{"formula": "sinoite (disilicon dinitride oxide)", "case": "Al interstitial, atoms exchanged with reservoirs of the pure elements", "xc": "HSE06", "remark": "a lower state may be missing; not checked against measurements", "formation energy with Fermi level at valence band top (charge -3) [eV]": 20.21}
{"formula": "ferroelectric strontium bismuth tantalate", "case": "K dopant on a Bi site, optimal growth conditions for doping, K at -2.49 eV and Bi at -1.56 eV on a chemical-potential scale where the pure elements are 0", "xc": "r2SCAN with HSE06 band edges", "remark": "not checked against measurements", "formation energy with Fermi level at valence band top (charge +3) [eV]": -0.39, "formation energy with Fermi level at valence band top (charge +2) [eV]": 0.31, "formation energy with Fermi level at valence band top (charge +1) [eV]": 1.44, "formation energy with Fermi level at valence band top (charge -2) [eV]": 4.82, "formation energy with Fermi level in mid gap [eV]": 1.05}
{"formula": "rhombohedral yttrium oxyfluoride", "sg": "R-3m", "case": "C interstitial, best-case growth conditions for incorporation, μ_C = 0 eV with the elemental standard state as zero", "xc": "r2SCAN with HSE06 band edges", "remark": "a lower state may be missing; not checked against measurements", "formation energy with Fermi level at valence band top (charge +2) [eV]": -0.69, "formation energy with Fermi level at valence band top (charge +1) [eV]": 2.40, "formation energy with Fermi level at valence band top (charge 0) [eV]": 6.36, "formation energy with Fermi level in mid gap [eV]": 5.71}
{"formula": "3C-silicon carbide", "case": "Bi dopant on a Si site, optimal growth conditions for doping, Bi at 0 eV and Si at -0.59 eV on a chemical-potential scale where the pure elements are 0", "xc": "r2SCAN with HSE06 band edges", "remark": "not converged with the cell's size; not checked against measurements", "formation energy with Fermi level at valence band top (charge +1) [eV]": 3.32, "formation energy with Fermi level in mid gap [eV]": 4.44}
{"formula": "ceria (CeO2)", "case": "P dopant on an O site, optimal growth conditions for doping, P at -1.75 eV and O at -3.28 eV on a chemical-potential scale where the pure elements are 0", "xc": "r2SCAN with HSE06 band edges", "remark": "an unsure finite-size correction; not checked against measurements", "formation energy with Fermi level at valence band top (charge +7) [eV]": -13.74, "formation energy with Fermi level at valence band top (charge +5) [eV]": -8.72, "formation energy with Fermi level in mid gap [eV]": -1.05}
{"formula": "A-type lanthanum oxide", "case": "Li interstitial, best-case growth conditions for incorporation, μ_Li = 0 eV with the elemental standard state as zero", "xc": "r2SCAN with HSE06 band edges", "remark": "a lower state may be missing; not checked against measurements", "formation energy with Fermi level at valence band top (charge +1) [eV]": -2.73, "formation energy with Fermi level in mid gap [eV]": -0.08}
{"formula": "Al7BN8", "sg": "Cm", "case": "P interstitial, ordered phase of the alloy, optimal growth conditions for incorporation, P chemical potential 0 eV relative to its elemental reference", "xc": "r2SCAN with HSE06 band edges", "remark": "a lower state may be missing; an unsure finite-size correction; not checked against measurements", "formation energy with Fermi level at valence band top (charge +3) [eV]": -3.60, "formation energy with Fermi level in mid gap [eV]": 4.02}
{"formula": "zinc selenide", "case": "Ta interstitial, best-case growth conditions for incorporation, μ_Ta = -0.06 eV with the elemental standard state as zero", "xc": "r2SCAN with HSE06 band edges", "remark": "a lower state may be missing; an unsure finite-size correction; not checked against measurements", "formation energy with Fermi level at valence band top (charge +5) [eV]": 0.96, "formation energy with Fermi level at valence band top (charge +4) [eV]": 0.93, "formation energy with Fermi level at valence band top (charge +3) [eV]": 0.84}
{"formula": "baddeleyite-type hafnium oxide", "case": "Ru interstitial, best-case growth conditions for incorporation, μ_Ru = 0 eV with the elemental standard state as zero", "xc": "r2SCAN with HSE06 band edges", "remark": "a lower state may be missing; an unsure finite-size correction; not checked against measurements", "formation energy with Fermi level at valence band top (charge +5) [eV]": -4.07, "formation energy with Fermi level at valence band top (charge +4) [eV]": -4.06, "formation energy with Fermi level at valence band top (charge +3) [eV]": -3.00}
{"formula": "2H-MoTe2", "sg": "P63/mmc", "case": "Ru on Mo's site, with the pure elements as reservoirs", "xc": "HSE06", "remark": "a lower state may be missing; a hybrid suits this metal reservoir poorly; not checked against measurements", "formation energy with Fermi level at valence band top (charge -1) [eV]": 1.67}
{"formula": "2H-tungsten diselenide", "case": "Ba dopant on a W site, atoms exchanged with reservoirs of the pure elements", "xc": "HSE06", "remark": "not converged with the cell's size; a hybrid suits this metal reservoir poorly; not checked against measurements", "formation energy with Fermi level at valence band top (charge 0) [eV]": 5.31}
{"formula": "alpha-germanium telluride", "case": "Zr dopant on a Ge site, optimal growth conditions for doping, Zr at -3.28 eV and Ge at 0 eV on a chemical-potential scale where the pure elements are 0", "xc": "r2SCAN+rVV10 with HSE06 band edges", "remark": "not checked against measurements", "formation energy with Fermi level at valence band top (charge +2) [eV]": 1.53, "formation energy with Fermi level at valence band top (charge 0) [eV]": 2.58, "formation energy with Fermi level in mid gap [eV]": 2.25}
{"formula": "wurtzite InN", "sg": "P63mc", "case": "Cr on In's site, with chemical potentials relative to the elements of -1.55 eV for Cr and 0 eV for In", "xc": "r2SCAN with HSE06 band edges", "remark": "an unsure finite-size correction; not checked against measurements", "formation energy with Fermi level at valence band top (charge +3) [eV]": -1.31, "formation energy with Fermi level at valence band top (charge +2) [eV]": -0.89, "formation energy with Fermi level at valence band top (charge +1) [eV]": -0.39, "formation energy with Fermi level in mid gap [eV]": -0.29}
{"formula": "rhombohedral BaTiO3", "sg": "R3m", "case": "In on Ba's site, in the growth that favours it most, with chemical potentials relative to the elements of -0.02 eV for In and -3.82 eV for Ba", "xc": "r2SCAN with HSE06 band edges", "remark": "not checked against measurements", "formation energy with Fermi level at valence band top (charge +1) [eV]": -0.90, "formation energy with Fermi level at valence band top (charge 0) [eV]": 1.71, "formation energy with Fermi level at valence band top (charge -1) [eV]": 4.57, "formation energy with Fermi level in mid gap [eV]": 1.08}
{"formula": "monoclinic ZrO2", "sg": "P21/c", "case": "interstitial As, in the growth that favours it most, with chemical potentials relative to the elements of 0 eV for As", "xc": "r2SCAN with HSE06 band edges", "remark": "a lower state may be missing; not checked against measurements", "formation energy with Fermi level at valence band top (charge +3) [eV]": -4.08, "formation energy with Fermi level at valence band top (charge +2) [eV]": -0.48, "formation energy with Fermi level at valence band top (charge +1) [eV]": 1.74, "formation energy with Fermi level at valence band top (charge -1) [eV]": 9.73, "formation energy with Fermi level at valence band top (charge -2) [eV]": 14.23, "formation energy with Fermi level at valence band top (charge -3) [eV]": 18.08}
{"formula": "B-Nb2O5", "sg": "C2/c", "case": "Ga on Nb's site, in the growth that favours it most, with chemical potentials relative to the elements of -3.64 eV for Ga and -7.36 eV for Nb", "xc": "r2SCAN with HSE06 band edges", "remark": "not checked against measurements", "formation energy with Fermi level at valence band top (charge 0) [eV]": 3.92, "formation energy with Fermi level at valence band top (charge -2) [eV]": 6.12, "formation energy with Fermi level in mid gap [eV]": 2.06}
{"formula": "rutile tin dioxide", "sg": "P42/mnm", "case": "F interstitial, best-case growth conditions for incorporation, μ_F = -2.43 eV with the elemental standard state as zero", "xc": "r2SCAN with HSE06 band edges", "remark": "a lower state may be missing; not checked against measurements", "formation energy with Fermi level at valence band top (charge 0) [eV]": 3.68, "formation energy with Fermi level at valence band top (charge -1) [eV]": 5.33}
{"formula": "rutile (titanium dioxide)", "case": "Ta dopant on a Ti site, optimal growth conditions for doping, Ta at -1.66 eV and Ti at -2.55 eV on a chemical-potential scale where the pure elements are 0", "xc": "r2SCAN with HSE06 band edges", "remark": "not checked against measurements", "formation energy with Fermi level at valence band top (charge +1) [eV]": -3.14, "formation energy with Fermi level in mid gap [eV]": -1.46}
{"formula": "silicon", "case": "substitutional La dopant, optimal growth conditions for doping, La at -2.09 eV and Si at 0 eV on a chemical-potential scale where the pure elements are 0", "xc": "r2SCAN with HSE06 band edges", "remark": "not converged with the cell's size; not checked against measurements", "formation energy with Fermi level at valence band top (charge +1) [eV]": 4.02, "formation energy with Fermi level at valence band top (charge 0) [eV]": 4.62, "formation energy with Fermi level at valence band top (charge -1) [eV]": 5.45, "formation energy with Fermi level in mid gap [eV]": 4.59}
{"formula": "PZT 50/50", "sg": "R3m", "case": "Cu dopant on a Ti site, optimal growth conditions for doping, Cu at -0.47 eV and Ti at -8.05 eV on a chemical-potential scale where the pure elements are 0", "xc": "r2SCAN with HSE06 band edges", "remark": "not checked against measurements", "formation energy with Fermi level at valence band top (charge -1) [eV]": 2.89, "formation energy with Fermi level at valence band top (charge -2) [eV]": 4.37, "formation energy with Fermi level at valence band top (charge -3) [eV]": 6.92, "formation energy with Fermi level in mid gap [eV]": 0.49}
{"formula": "Al3YN4", "sg": "Cm", "case": "Ru dopant on an Y site, ordered alloy, under the most favorable growth conditions for the defect, Δμ_Ru = 0 eV and Δμ_Y = -2.89 eV relative to the elemental phases", "xc": "r2SCAN with HSE06 band edges", "remark": "the host itself is unstable; the chemical potentials are unsure; the defect may not keep this charge in a larger cell; an unsure finite-size correction; not checked against measurements", "formation energy with Fermi level at valence band top (charge +4) [eV]": -1.93}
{"formula": "orthorhombic tantalum(V) nitride", "case": "H interstitial, best-case growth conditions for incorporation, μ_H = -0.71 eV with the elemental standard state as zero", "xc": "r2SCAN with HSE06 band edges + a hydrogenic model with r2SCAN's band mass", "remark": "a lower state may be missing; not checked against measurements", "formation energy with Fermi level at valence band top (charge 0) [eV]": 1.43}
{"formula": "wurtzite cadmium selenide", "sg": "P63mc", "case": "Na interstitial, best-case growth conditions for incorporation, μ_Na = -1.27 eV with the elemental standard state as zero", "xc": "r2SCAN+rVV10 with HSE06 band edges + a hydrogenic model with r2SCAN's band mass", "remark": "a lower state may be missing; not checked against measurements", "formation energy with Fermi level at valence band top (charge 0) [eV]": 0.50}
{"formula": "zinc oxide", "case": "La dopant on a Zn site, optimal growth conditions for doping, La at -4.26 eV and Zn at 0 eV on a chemical-potential scale where the pure elements are 0", "xc": "r2SCAN with HSE06 band edges", "remark": "not converged with the cell's size; not checked against measurements", "formation energy with Fermi level at valence band top (charge +1) [eV]": -1.31, "formation energy with Fermi level in mid gap [eV]": -0.04}